Simulation summary

r2SCAN+rVV10 run on Ag3PSe4 in Pmn2_1 finished: volume = 24 Å³/atom
r2SCAN run on Sr2ZrNbO6 in P21/c finished: shear modulus = 75 GPa, Young's modulus = 196 GPa
r2SCAN+rVV10 run on Hg2Ge2O7 in Fd-3m finished: plasma frequency along a = 1.06 eV, plasma frequency along b = 1.06 eV, plasma frequency along c = 1.06 eV, highest plasma frequency of any direction = 1.06 eV
optB86b-vdW run on In3Te4 in R-3m finished: density = 5.69 g/cm³, energy above competing phases = 63 meV/atom, states at Fermi level = 0.61 per eV per atom
Meep, on r2SCAN with the gap of HSE06 run on Bi2GeS4 in R-3m finished: wire-grid extinction ratio at 193 nm = 10.7 dB, wire-grid transmittance at 193 nm = 26 %
r2SCAN run on MoFe2Si5 in P-4n2 finished: bulk modulus = 169 GPa
r2SCAN+rVV10 run on CaGa2Si2As2 in R-3m finished: bulk modulus = 73 GPa
HSE06 run on SrZnO2 (strontium zinc oxide) in Pnma, temperature: 300 finished: lattice thermal conductivity in its best direction at 300 K by the Boltzmann equation in HSE06 = 6.09 W/(m K), mean lattice thermal conductivity with one isotope of each element at 300 K by the Boltzmann equation in HSE06 = 4.98 W/(m K), share of the heat-carrying phonons' scattering that is by four-phonon collisions at 300 K by the Boltzmann equation in HSE06 = 5.8 %, free path beyond which half of the heat is carried at 300 K by the Boltzmann equation in HSE06 = 24.5 nm, lattice thermal conductivity along a at 300 K by the Boltzmann equation in HSE06 = 4.86 W/(m K), lattice thermal conductivity along b at 300 K by the Boltzmann equation in HSE06 = 6.09 W/(m K)
r2SCAN run on TlBiO2 in Pm finished: formation energy = -1.0 eV/atom
r2SCAN0 run on HgSi2O5 in P-1 finished: magnetic moment = 0.0 μB/atom
r2SCAN+rVV10 run on CsIn3Sb2Te2 in I-4m2 finished: volume = 37 Å³/atom
r2SCAN+rVV10 run on Cs2TlP7 in Cc finished: volume = 31 Å³/atom
r2SCAN+rVV10 run on MgBe2Te3 in Cc finished: shear modulus = 27 GPa, Young's modulus = 69 GPa
rev-vdW-DF2 run on SbSe in P-3m1 finished: formation energy = -0.2 eV/atom
r2SCAN run on Ba2Si3Te2O12 in Fdd2, (100) surface finished: surface energy = 0.9 J/m2
r2SCAN run on Mg3Zn3Mn2Mo7ON14 in P3m1 finished: formation energy = -0.8 eV/atom